First-principles data

Calculations on thermal atomic layer deposition of Mo on the (110) face of molybdenum from bis(cyclopentadienyl)molybdenum(IV) dihydride and then HCOOH (doses: 10 Pa for 2 s then 100 Pa for 10 s, with 5 s purges) with a mean-field microkinetic model on r²SCAN+rVV10//rev-vdW-DF2 (worse than guessing on published processes) (remark: this model missed its lab check; the model has no sink for the precursor's carbon, so any that stays limits growth; saturation is unsure, as dense layers rebuild the surface; no growth of Mo, with solid C favoured; that may be false, as this functional puts deposition too far uphill) yield a net per-cycle Mo growth at 100 °C of 0.00 atoms/nm², a net per-cycle Mo growth at 200 °C of 0.00 atoms/nm², a net per-cycle Mo growth at 300 °C of 0.00 atoms/nm² and a net per-cycle Mo growth at 400 °C of 0.00 atoms/nm².